ordered Mg<sub>0.75</sub>Cd<sub>0.25</sub>Te (space group #215), hafnium at the cadmium position (HfCd), atomically ordered alloy; DD-RSH-CAM; d<sub>min</sub>(Hf–Te), q = +1 2.82 Å; off-centre displacement of the Hf atom at charge +1 0.00 Å